Calculated properties

With TASK on r2SCAN+rVV10 geometries, we obtain for a short-circuited Pt(001)/PbZr₀.₅Ti₀.₅O₃(001)/Pt(001) capacitor with a tetragonal P4mm film (16 cation planes thick, ending in (Zr,Ti)O2 below and PbO above, ordered alloy, fcc Pt strained to fit the film, abrupt single-domain model, at the top electrode) (remark: the same calculation in r2SCAN+rVV10 missed its lab check; includes any change in the interface's bonding) an n-type Schottky barrier for P away from the electrode relative to P toward it of 0.93 eV.
Calculations on the Be_Al–B_Al complex in wurtzite aluminium nitride (charge -1, atom: N with 1 B at 1.62 Å, 2 Al at 1.91 Å and 1 Be at 1.98 Å, 1.6 Å from the defect) with r²SCAN yield a net Bader charge on N in the ground state of -2.32 e and a change in N Bader charge relative to the perfect crystal of 0.08 e.
Calculations on the reaction CH3N* → CH2N* + H* on Al/Cu-terminated η2-CuAl(001) (axes b < c < a) with rev-vdW-DF2 (remark: not checked against measurements) yield an energy change of the surface reaction, each species adsorbed on its own of 0.23 eV.
With RPBE//rev-vdW-DF2, we obtain for CH3C(C)(CH2)NH2 adsorbed on Pt(111) (remark: the same calculation in rev-vdW-DF2 missed its lab check) a formation energy relative to CH₄(g), NH₃(g) and H₂(g) of 5.21 eV.